4H-CSi, defect pair of substitutional B on the Si site and substitutional Ga on the Si site, 4H polytype, charge -1, C1 symmetry, local vibrational mode: the highest of 3, in a phonon gap | PBEsol at r2SCAN's lattice (remark: its lab check passed, but had no case like this) | harmonic wavenumber (96-site cell, one k-point) 689 cm-1
hexagonal Si3Ti5 (No. 193), defect pair of an interstitial O atom and a Ti vacancy, vacancy on the 6g Ti site | RPBE + defect scattering theory (remark: not checked against measurements; only the initial slope, as a whole at.% may add far less) | residual resistivity in the dilute limit (averaged over directions) 77.4 μΩ cm per at.%
tetragonal IrO2 (No. 136), migration of the Mn interstitial | DFT (r2SCAN) | Bader charge of Mn (at the transition state) 1.51 e | magnetic moment of Mn (at the transition state) 3.62 μB | relaxation volume (at the transition state) 11.5 Å³ | shortest Mn-O distance (at the transition state) 1.87 Å | shortest Mn-Ir distance (at the transition state) 2.41 Å
orthorhombic HfO2 (No. 29), defect pair of substitutional Sr on the Hf site and substitutional Ta on the Hf site, charge -2, spin 1/2, about C1 symmetry, nucleus: O with 3 Hf at 2.12 to 2.28 Å and 1 Ta at 2.15 Å, 2.15 Å from the atom with the most spin | PBEsol on HSE06 geometries (remark: the electron may be partly the host's own) | isotropic ¹⁷O hyperfine coupling a 2.09 MHz | axial ¹⁷O hyperfine coupling b (A∥ = a + 2b) -3.05 MHz | quadrupole coupling eQVzz/h of ¹⁷O -1.10 MHz | net spin on the atom (in its Voronoi cell) 0.038 electrons
initially bare amorphous InGaZnO4, then modified (added HCl: 6.0 per nm²), recoil ejection of Cl from the surface, kick along the outward normal to the Cl atom, which has 1 Cl-Zn bond to the surface and lies 0.59 Å below the highest atom, 1.16 nm² cell at 0 K | r2SCAN molecular dynamics (remark: not checked against measurements; the fragment may still share charge with the slab where its flight was stopped; a learned potential made the glass; from the kinematics of one elastic head-on hit from behind, so not a sputtering threshold) | minimum He ion energy to give the threshold recoil 13.6 eV | minimum Ne ion energy to give the threshold recoil 5.38 eV | minimum Ar ion energy to give the threshold recoil 5.00 eV | minimum Kr ion energy to give the threshold recoil 5.96 eV | minimum Xe ion energy to give the threshold recoil 7.43 eV | minimum electron energy to give the threshold recoil 74.9 keV
the gas-phase ligand exchange Ta(CH3)2Br3 + Al(CH3)3 → Ta(CH3)3Br2 + Al(CH3)2Br | PW6B95-D3(BJ)//ωB97X-D3(BJ) (remark: not checked against measurements) | reaction enthalpy at 298 K -16.6 kJ/mol
one Ca atom on free-standing monolayer 1H-WSe2 with two neighbouring empty Se columns, where it lands | r2SCAN+rVV10 | Bader charge of Ca 1.45 e | Hirshfeld moment of Ca 0.00 μB | net spin moment 0.0 μB | shortest Ca-Se distance 2.90 Å | shortest Ca-W distance 3.03 Å
N-vacancy defect near the interface between Al2O3 and GaN(0001), 4.1 Å into the GaN from interface 1, the Ga face, (0001), of GaN against Al2O3 | DFT (r2SCAN) (remark: one site in one model; one charge is only metastable; the same calculation in HSE06 missed its lab check) | transition level above valence band of GaN (+3/+2) -0.06 eV | transition level above valence band of GaN (+3/+1) -0.07 eV | transition level above valence band of GaN (+2/+1) -0.08 eV | transition level above valence band of GaN (0/-1) 2.44 eV
amorphous In-Ga-Zn oxide (In:Ga:Zn = 3:1:2), In atom (bonded to 6 O; 3.77 Å from the defect) at an O vacancy holding one H (charge -1; as H on metal; the missing O was bonded to 1 In and 2 Zn; nearest metals Zn at 1.8 Å, Zn at 2.0 Å, In at 2.1 Å, In at 3.3 Å and Ga at 3.4 Å) | DFT (r2SCAN) (remark: not checked against measurements; a learned potential made the glass; it may ionize in a larger cell; metals trap two of the electrons, and in HSE06 such forms are almost never as stable as charge +1; without the cell's charged background, about 0.2 eV higher per unit of positive charge; with the core hole its sign may differ) | initial-state In 1s binding-energy shift (relative to its element's mean in the defect-free film) -0.27 eV | initial-state In 1s binding-energy shift (relative to the same atom without the defect) -0.34 eV
α-Al2O3, defect pair of substitutional Mg on the Al site and substitutional Mg on the Al site, charge 0, spin 1, about Ci symmetry, nucleus: O with 3 Al at 1.85 to 1.93 Å and 1 Mg at 2.04 Å, 2.55 Å from the atom with the most spin, mean of 2 alike | DD-PBE0 on HSE06 geometries | isotropic ¹⁷O hyperfine coupling a -3.45 MHz | axial ¹⁷O hyperfine coupling b (A∥ = a + 2b) -3.71 MHz | quadrupole coupling eQVzz/h of ¹⁷O 3.33 MHz | net spin on the atom (in its Voronoi cell) 0.039 electrons
CH3OH(ad) → CH2OH(ad) + H(ad) on Cp/Rh(111) (Cp precoverage 1.9 × 10¹⁴ cm⁻²), 1.57 nm² cell | r2SCAN+rVV10//rev-vdW-DF2 (remark: the same calculation in rev-vdW-DF2 missed its lab check on clean surfaces' barriers; any barrier to entering the layer is left out; the slab's lower magnetic state isn't used) | energy of the transition state relative to the gas-phase reactant -0.02 eV
CuAu-I ordered InGaAs2 (P-4m2), As on Ga's site, net spin 1 μB at charge +1 and 0 μB at charge 0 | DD-r2SCAN + one-dimensional multiphonon theory with HSE06 coupling (remark: such values missed their lab check badly, and real capture can be far faster) | direct multiphonon capture cross-section at 300 K (electron capture at charge +1) 1e-13 cm²
missing Si atom close to the HfSiO4/Si(001) heterointerface, 0.4 Å into the Si from interface 1, the upper (001) face of Si against HfSiO4, at a site bonded to 2 O + 2 Si, Fermi level at the VBM of Si, against Si | HISS (remark: one site in one model; includes a wider rearrangement of the stack; not converged with the cell's size; not checked against measurements) | formation energy (charge 0) 2.50 eV | formation energy (charge -1) 4.26 eV | formation energy (charge -2) 5.49 eV
amorphous In-Zn mixed oxide with a molar In-to-Zn ratio of 1:5, O atom (of a hydroxyl; neighbours Zn at 1.93 Å (which has 4 O), Zn at 1.93 Å (4 O); H at 1.022 Å; 1.02 Å from the defect) at interstitial H (charge -1; as a hydroxyl; nearest metals Zn at 2.4 Å, Zn at 2.6 Å, Zn at 2.7 Å, Zn at 2.9 Å and Zn at 3.0 Å) | DFT (r2SCAN) (remark: such values missed their lab check; a learned potential made the glass; it may ionize in a larger cell; metals trap two of the electrons, and in HSE06 such forms are almost never as stable as charge +1) | quadrupole coupling C_Q of ¹⁷O -4.30 MHz | field-gradient asymmetry η 0.88
hexagonal GaN, defect pair of substitutional Cd on the Ga site and substitutional Cd on the Ga site, charge -1, spin 1/2, about Cs symmetry, nucleus: N with 2 Ga at 1.89 Å and 2 Cd at 2.19 Å, with the most spin | r2SCAN on HSE06 geometries | quadrupole coupling eQVzz/h of ¹⁴N 3.27 MHz | net spin on the atom (in its Voronoi cell) 0.500 electrons
TiN(111) covered by 2/3 ML O + 1/3 ML OH, both on the N sites that continue the bulk lattice, C atom (in C8H27HfN4; bonded to 3 H and N; one of 8 alike) of reacted Hf(NMe2)4 (turned into C8H27HfN4 (with H3 from the slab, on O)), coverage 0.62 per nm² | r2SCAN on r2SCAN+rVV10 geometries (remark: an idealized termination; other products may be lower; the hole is probably overscreened in this small cell) | Bader charge of C (with the core hole, counting its charge) -0.84 e | adsorbate's gain of Bader electrons with the core hole (which overstates the charge transfer) 0.60
a free-standing (101) film of 6 cation layers cut from tetragonal (P42/nmc) ZrO2, indexed on a 3.6 × 3.6 × 5.2 Å cell, with 2 H2O taken up on each face, doped with 1 Si for Zr per 45 Å² cell, dopants in the second cation layer | one-shot HSE06 on r2SCAN+rVV10 orbitals and geometries (remark: not checked against measurements; sensitive to the arrangement of H; the k-mesh can miss a band edge) | ionisation energy (face near the dopants) 7.87 eV | ionisation energy (far face) 7.57 eV | electron affinity (face near the dopants) 2.05 eV | electron affinity (far face) 1.76 eV | theoretical band gap (counting any surface states) 5.8 eV
surface reaction MoO2Br2_ads → MoO2Br_ads + Br_ads on Mo(321) with 5.4 × 10¹⁴ cm⁻² of preadsorbed Al, 1.11 nm² cell | RPBE//rev-vdW-DF2 | energy of the transition state relative to the gas-phase reactant -2.83 eV
clean (100) facet of the cubic polymorph of TaN (distorted structure), surface N atom (bonded to 4 Ta, and to Al of the adsorbate; 0.2 Å above the adsorbate-free surface's top heavy atom) beside intact adsorbed AlMe2Cl, coverage 0.65 per nm² | RPBE ΔSCF on r2SCAN+rVV10 geometries (remark: its lab check passed, but had no case like this; the thin slab distorts; the surface is metastable, as it has a lower form; the slab is probably too thin, so it may be 0.4 eV off) | core-level N 1s binding energy (from the Fermi level, calibrated to one measured line) 397.82 eV | core-level N 1s binding-energy shift (relative to the substrate's own line) -0.63 eV
a-SiO2 surface at a coverage of 4.1 OH/nm², band of the Ru-C stretch of CH bonded to two C and Ru (the lower in wavenumber of 2 such; one mode per cell) at the reacting site before the step O-H* + O-Ru(EtCp)* → (O)2Ru* + EtCpH (earlier: Ru(EtCp)(dmpd) binds at O-H and loses dmpd as Hdmpd; dmpd = 2,4-dimethylpentadienyl), 1.5 nm² cell | DFT-PBEsol (remark: such values missed their lab check in r2SCAN+rVV10; one small patch, and a learned potential made the glass) | harmonic wavenumber 441 cm-1
amorphous Ga-Zn oxide (Ga:Zn = 2:1), Ga atom (neighbours O at 1.83, 1.84 and 1.91 Å; H at 1.64 Å; nearest metal Zn at 3.16 Å; 1.64 Å from the defect) at interstitial H (charge -1; as H on metal; nearest metals Ga at 1.6 Å, Zn at 1.8 Å, Zn at 3.0 Å, Ga at 3.4 Å and Ga at 3.4 Å) | r2SCAN ΔSCF (remark: not checked against measurements; a learned potential made the glass; usually not the lowest form at this charge; without the cell's charged background, about 0.2 eV higher per unit of positive charge) | core-level Ga 2p binding-energy shift (relative to its element's mean in the defect-free film) -0.44 eV
bare Ta(110), ordered monolayer of the amine C8H19N (R-NH2 → RNH2*, R = octyl), 3.72 molecules per nm², 2 per cell | optB88-vdW on rev-vdW-DF2 geometries (remark: not checked against measurements; noisy by about 0.05 eV) | work function of the uncoated surface 4.99 eV
cubic CNb (No. 225), Mg impurity, rich limits set by the pure elements or spontaneous vacancies, ignoring other compounds | optB86b-vdW on r2SCAN geometries (remark: the same calculation in r2SCAN missed its lab check; this route is in doubt) | equilibrium activation energy of diffusion by Nb vacancies, from its most stable site (Nb-rich) 8.68 eV | equilibrium activation energy of diffusion by Nb vacancies, from its most stable site (C-rich) 8.55 eV
initially bare NbN(100), after replacing 1.3 N per nm² by 3 F each, reaction N(surface) + 3/2 F2(g) → 3 F(surface) + 1/2 N2(g), 0.78 nm² cell | rev-vdW-DF2//r2SCAN+rVV10 (remark: not checked against measurements) | mean reaction energy (from zero up to this coverage) -10.76 eV